First-principles data

Nb2MnB6 (space group P6/mmm)
functional: r2SCAN
maximum local magnetic moment: 2.77 Bohr magnetons
saturation magnetization: 0.00 T
magnitude of the spin polarization at the Fermi level: 0.0 %
energy advantage of parallel spin alignment over the best alternative arrangement: -4 meV per magnetic atom

W2ReCo (space group Cmcm)
functional: r2SCAN
maximum local magnetic moment: 1.81 Bohr magnetons
saturation magnetization: 0.47 T
magnitude of the spin polarization at the Fermi level: 6 %
energy advantage of parallel spin alignment over the best alternative arrangement: 8 meV per magnetic atom